DFT results

Ba4Cu2Au [P1], P1 order; hybrid DFT (HSE06) (remark: doubtful: it includes the strain energy of another functional's geometry); ΔE_f: -0.16 eV atom⁻¹
YZnIn [P-62m]; AM05 (remark: doubtful: it includes the strain energy of another functional's geometry); ΔE_f: -0.44 eV atom⁻¹
Cr7Ga [I4/mmm]; DFT-PBEsol (remark: doubtful); ρ: 7.726 g/cm^3; avg. NN distance r_NN: 2.438 Å; length of lattice vector a: 4.036 Å; c-axis length: 11.45 Å; average first-shell bond length around the Cr site: 2.585 Å
Hf2Mg2C [R-3m]; DFT-PBEsol; ΔE_f: -0.37 eV atom⁻¹